Simulation summary

4H-SiC [P63mc, #186], fluorine incorporated on the carbon sublattice (F(C)), Wyckoff 2b, 4 × Si at ⟨d⟩ = 1.88 Å, all Δμ = 0 relative to the elements by r2SCAN with HSE06 band edges (remark: not checked against measurements) -> defect formation energy at mid-gap 1.16 eV, lowest-formation-energy charge state at midgap 1 e
H-decorated Fe_In defect in the near-interface region of a-Al2O3 on bixbyite In2O3(001), in bixbyite In2O3, 3.7 Å from interface 1 by HSE06 hybrid DFT (remark: one site in one model; not checked against measurements) -> binding energy (positive if bound) relative to interstitial H 7.3 Å into the bixbyite In2O3 (Fermi level at the VBM of bixbyite In2O3) -0.47 eV, binding energy (positive if bound) relative to interstitial H 7.3 Å into the bixbyite In2O3 (Fermi level at mid-gap of bixbyite In2O3) 0.06 eV, binding energy (positive if bound) relative to interstitial H 7.3 Å into the bixbyite In2O3 (Fermi level at the CBM of bixbyite In2O3) 0.06 eV
gaseous Si(SiMe3)Cl2⁺, singlet, cation of: dichloro(trimethylsilyl)silicon by ωB97X-D3(BJ) -> charge of the central silicon atom in the Hirshfeld scheme 0.48 e, Hirshfeld charge on the trimethylsilyl ligand 0.43 e, Hirshfeld charge q(Cl) per atom 0.04 e
β-Si3N4, palladium incorporated on the silicon sublattice (Pd(Si)), net spin moment: 2 μB for charge 0, 3 μB for charge -1 by r2SCAN meta-GGA (remark: the spin is unsure; a lower electronic state was found; such values missed their lab check) -> FWHM at 0 K of the luminescence from electron capture by a centre of charge 0 0.49 eV
the gas-phase reaction Al(CH3CH(CH2)CH3)2(CH3O) → Al(CH3CH(CH2)CH3)(CH3O) + CH3CH(CH2)CH3 by a collision-limit estimate on CCSD(T)//PBE0-D3(BJ) with Lindemann falloff (remark: not checked against measurements) -> decadic logarithm of the maximum rate coefficient in s⁻¹ at 300 °C in 100 Pa of N2 -9.3
the gas-phase reaction Si(CH3)2(N(CH3)2)2 + Si(OH)(CH3)(OSiH3)2 → Si(CH3)(OSiH3)2(OSi(CH3)2(N(CH3)2)) + HN(CH3)2, second reactant: a molecular model of a silanol beside a methyl; surface modeled: a low-k organosilicate by ωB97X-D3(BJ) -> entropy change from separated reactants to the transition state on the singlet potential energy surface at 298 K and 1 bar -236.3 J/(mol K), ΔZPVE from the separated reactants to the singlet TS 15.7 kJ/mol
Si-Si bond-breaking attack of OH⁻(aq) on the SiH2(OH)-SiH2SiH3 cluster model of silicon, associative attack at 1 molar etchant, with 3 more water molecules included explicitly by DLPNO-CCSD(T)/CBS//B3LYP-D4 plus ωB97M-V/SMD solvation (remark: this method missed its lab check; the change with temperature is unreliable) -> common logarithm of the transition-state theory (TST) rate per bond per second in 1 molar etchant at 80 °C 4.6
Ni substituting for Al at the asymmetric 52.2° grain boundary (3 -4 0)/(2 -11 10) (Σ75) in CsCl-type NiAl, lowest arrangement found, 3.25 antisite atoms per nm² by r2SCAN meta-GGA (remark: not checked against measurements; may depend on the cell's size) -> mean energy change per antisite atom on segregation from a substitutional site in bulk NiAl (negative if bound) -0.69 eV
a-In–Ga–Zn–O with cation ratio In:Ga:Zn = 1:1:2, In atom (bonded to 6 O; 3.88 Å from the defect) at interstitial H (charge -1; as H on metal; nearest metals Ga at 1.6 Å, Zn at 2.1 Å, Ga at 2.6 Å, Zn at 2.7 Å and Ga at 3.1 Å) by r2SCAN meta-GGA (remark: such values missed their lab check, which had only other elements; a learned potential made the glass; usually not the lowest form at this charge) -> ¹¹⁵In quadrupolar coupling constant C_Q 263 MHz, quadrupolar asymmetry parameter η_Q 0.84
amorphous InGaZnO4 (cooled at 270 K/ps), O atom (bonded to 2 In and 1 Zn; 2.81 Å from the defect) at interstitial H (charge +1; as a hydroxyl; nearest metals Ga at 2.3 Å, Ga at 2.7 Å, Zn at 2.7 Å, In at 2.8 Å and Zn at 3.0 Å) by r2SCAN meta-GGA (remark: such values missed their lab check; a learned potential made the glass) -> C_Q (e²qQ/h) of ¹⁷O 4.96 MHz, quadrupolar asymmetry parameter η_Q 0.79
indium zinc oxide (amorphous, 1 In per 3 Zn), Zn atom (bonded to 4 O; 3.34 Å from the defect) at an O vacancy (charge +2; the missing O was bonded to 1 In and 3 Zn; nearest metals Zn at 2.0 Å, Zn at 2.3 Å, In at 2.6 Å, Zn at 2.7 Å and Zn at 3.3 Å) by r2SCAN meta-GGA (remark: such values missed their lab check; a learned potential made the glass; the sign means little, as η is near 1) -> QCC C_Q for Zn-67 -24.6 MHz, quadrupolar asymmetry parameter η_Q 0.97
a 5-atom Ir cluster on Ag(111), unreacted with the surface by r2SCAN+rVV10 (remark: this method missed its lab check; rests on an intact structure that is metastable against reacting with the surface) -> energy of the heaped or upright form less the flat-lying form 0.52 eV
Ti-doped InGaZnO4 (R3m, 25% of In sites substituted, 3.1×10²¹ cm⁻³), Ga and Zn ordered into separate layers, periodic impurities in the neutral charge state, lattice vectors from r2SCAN before doping, SOC off by LAK on r2SCAN geometries (remark: not checked against measurements; dopant states pin the Fermi level, so the carrier count is an estimate) -> mean energy of the third-lowest majority-spin Ti d level in the conduction band (above the valence band edge) 3.86 eV, bottom of the third-lowest majority-spin Ti d level in the conduction band (above the valence band edge) 3.72 eV, top of the third-lowest majority-spin Ti d level in the conduction band (above the valence band edge) 4.12 eV, filling of the third-lowest majority-spin Ti d level in the conduction band 0.0 %, share on Ti of the third-lowest majority-spin Ti d level in the conduction band 84 %
a-In–Ga–Zn–O with cation ratio In:Ga:Zn = 1:3:6, Ga atom (bonded to 4 O; 2.36 Å from the defect) at interstitial H (charge +1; as a hydroxyl; nearest metals Ga at 2.4 Å, Zn at 2.6 Å, Zn at 2.7 Å, Zn at 2.8 Å and Ga at 3.2 Å) by r2SCAN meta-GGA (remark: such values missed their lab check; a learned potential made the glass) -> C_Q (e²qQ/h) of ⁷¹Ga 12.0 MHz, quadrupolar asymmetry parameter η_Q 0.80
supported Sb_4 cluster on bare m-HfO2(-111), not reacted with the substrate by HSE06+D3(BJ)//r2SCAN+rVV10 (remark: the same calculation in r2SCAN+rVV10 missed its lab check; the flat form isn't level) -> energy of the heaped or upright form less the flat-lying form -0.25 eV
Al5Mo [R-3c], randomly placed Al vacancies, 6.2 per 100 lattice sites, or 8% of the Al sites, atoms at rest, averaged over directions by r2SCAN + Kubo-Greenwood on PBEsol geometries (remark: not checked against measurements; many defects may have changed form on relaxing) -> residual (zero-temperature) resistivity 119 μΩ cm, ratio of residual resistivity ρ_0 to defect content 19 μΩ cm per % of sites
Ru(0001) (clean surface), C atom (bonded to 3 H and Si; one of 2 alike) of intact adsorbed SiMe2(NMe2)2, adsorption density 0.99 nm⁻² by r2SCAN on r2SCAN+rVV10 geometries -> Bader atomic charge q(C) in the electronic ground state -0.80 e, peak-to-peak variation of the initial-state carbon 1s shift among like atoms 0.08 eV
polar o-HfO2 with 3.12% of the cations replaced by Pb and 1.56% of the O sites left vacant as compensation, unstressed, disorder represented by a single Hf31PbO63 quasirandom cell by r2SCAN meta-GGA (remark: not checked against measurements) -> average high-frequency dielectric constant ε_∞ 4.77
a-In–Ga–Zn–O with cation ratio In:Ga:Zn = 10:1:1, In atom (bonded to 5 O; 3.58 Å from the defect) at interstitial H (charge -1; as a hydroxyl; nearest metals In at 2.6 Å, Ga at 2.6 Å, Ga at 2.8 Å, In at 2.8 Å and In at 3.1 Å) by r2SCAN meta-GGA (remark: such values missed their lab check, which had only other elements; a learned potential made the glass; it may ionize in a larger cell; metals trap two of the electrons, and in HSE06 such forms are almost never as stable as charge +1; includes a lasting rearrangement of the glass) -> ¹¹⁵In quadrupolar coupling constant C_Q 227 MHz, quadrupolar asymmetry parameter η_Q 0.75
a-In–Ga–Zn–O with cation ratio In:Ga:Zn = 3:1:1, O atom (bonded to 2 In and 1 Ga at 1.88 to 2.28 Å), quenched structure 2, no defects by LAK on r2SCAN geometries (remark: such values missed their lab check; a learned potential made the glass) -> C_Q (e²qQ/h) of ¹⁷O 3.45 MHz
Mo(110) (clean surface), C atom (in C4H12NSi; bonded to 3 H and Si; C-Si 1.90 Å) of reacted SiMe3(NMe2) (split into C4H12NSi (on Mo) and CH3 (on Mo)), adsorption density 0.89 nm⁻² by r2SCAN ΔSCF on r2SCAN+rVV10 geometries (remark: not checked against measurements; other products may be lower) -> C 1s core-level shift vs. C bound to 3 H and Si in gas-phase DMATMS after adding the work function of the adsorbate-free surface -0.78 eV, initial-state term of the carbon 1s core-level shift (CLS) after adding the adsorbate-free surface's work function, taking carbon bonded to 3 H and Si in an isolated (CH₃)₃SiN(CH₃)₂ molecule as zero 1.46 eV, core-hole screening contribution to the C 1s BE shift with respect to C bonded to 3 H and one Si in the free Me3SiNMe2 molecule, with the pre-adsorption work function added -2.24 eV
GaN (P63mc) with Sn on 2.78% of the Ga sites (1.2×10²¹ cm⁻³), periodic array of neutral dopants, at the undoped r2SCAN lattice, no spin-orbit coupling by TASK on r2SCAN geometries (remark: not checked against measurements) -> ratio of doped to pristine band group velocity at the Fermi level, with supercell folding corrected for 0.90, spectral weight of the unfolded band at the Fermi surface 72 %, fraction of the band's weight on tin at the Fermi surface 10 %, projected weight of the undoped band on the atom to be replaced, at the Fermi surface 1.0 %
organosilicate glass (SiCOH) in porous form (methyl:Si = 2:3, cell formula Si27C18O45H54), one Ne atom, at the saddle point of the hop through one cell's limiting aperture, centered 2.69 Å from the closest atom of the undeformed glass, nearest contact Ne–H 2.71 Å by r2SCAN+rVV10 (remark: the glass is a bond-switching model; a lower path may be missing; the top is approximate, as no saddle converged) -> atoms-in-molecules (AIM) charge on neon -0.01 e, largest shift in position of a host atom 0.06 Å, deformation energy of the glass 0.00 eV
amorphous Al2O3 with 7.2 OH/nm², reaction [C6H5S]* + Mo(CO)6 → [C6H5S]Mo(CO)5* + CO at a full inhibitor layer of benzenethiol (bound by PhSH + OH* → C6H5S* + H2O; 2.7 per nm²), slab cell with a surface area of 1.11 nm² by ωB97M-V//r2SCAN+rVV10 (remark: not checked against measurements; from a constrained structure, not a true saddle; one patch of a glass that a learned potential made; the slab has a lower form) -> transition-state energy referenced to the reactants at infinite separation 0.52 eV, activation barrier from the adsorbed state 1.43 eV
fluorinated monoclinic ZrO2(-111) surface at a F coverage of 18.0 nm⁻², reaction Zr* + 4 F* + 2 Zn(C2H5)2(g) → Zr vacancy + ZrF2(C2H5)2(g) + 2 ZnF(C2H5)(g) at a top Zr atom (originally bonded to already come out onto the surface, 6.4 Å from its site, and has 6 F), reconstructed surface, 1.33 nm² cell by RPBE//r2SCAN+rVV10 (remark: r2SCAN+rVV10 missed its lab check on which materials etch; the surface has many rebuilt forms, and lower ones may exist; the surface is metastable, as it has a lower form) -> overall ΔE per removed atom 3.43 eV
gaseous PtMe3(OH), name: hydroxotrimethylplatinum by B2GP-PLYP-D3(BJ)//ωB97X-D3(BJ) (remark: not checked against measurements) -> vertical ionization energy 8.78 eV, adiabatic ionization energy (AIE) including structural rearrangement of the cation 7.94 eV, vertical electron affinity EA_v 0.33 eV, AEA to a weakly bound anionic complex of fragments 1.56 eV, anion VDE (anion is a weakly bound complex of fragments) 2.89 eV
Si(111) terminated with one H per outermost Si atom, etch step (*Si)SiH2F → *SiF + SiH2(g) (SiH2 leaving), A = 1.15 nm² per surface cell by r2SCAN+rVV10 (remark: a structure isn't fully relaxed) -> zero-point correction to the reaction energy to the separated products -0.17 eV
a free-standing (101) film of 7 cation layers cut from non-polar orthorhombic (Pbcn) ZrO2, indexed on a 5.0 × 5.6 × 5.2 Å cell, bare by r2SCAN on r2SCAN+rVV10 geometries (remark: not checked against measurements) -> energy of the parent bulk crystal relative to the bulk monoclinic (P21/c) phase 125.9 meV per cation
splitting of chemisorbed AlH(CH3)Br into adsorbed AlH(CH3) and a bromine adatom on Al-terminated Al3Ti(110) by RPBE//rev-vdW-DF2 (remark: this method puts whole depositions too far uphill) -> ΔE_rxn (species adsorbed separately) 0.08 eV
NbSi2 [P6222, #180], Si randomly substituted for Nb, Nb-site fraction 17%, overall site fraction 5.8/100 by DFT (PBEsol) (remark: many defects may have changed form on relaxing) -> D_calc 5.25 g/cm3, volume change relative to the perfect crystal with the same number of lattice sites (uncertainty at least 0.5 percentage points) 0.7 %
gaseous BBr2(py), name: dibromo(pyridine)boron by ωB97M-V//ωB97X-D3(BJ) (remark: not checked against measurements) -> adiabatic electron affinity 0.95 eV
the reaction cyclo[CH(SiH)CHCHCHCH]* → (Cp)* + SiH* on Si-terminated Mo3Si(110) by harmonic transition-state theory on r2SCAN+rVV10//rev-vdW-DF2 (remark: the same calculation in rev-vdW-DF2 missed its lab check on barriers) -> 200 °C forward rate constant, log10(k/s⁻¹) 6.1, 300 °C forward rate constant, log10(k/s⁻¹) 7.2, 400 °C forward rate constant, log10(k/s⁻¹) 8.0, base-10 logarithm of the per-site reverse rate constant in s⁻¹ at 300 °C and unit coverages 5.6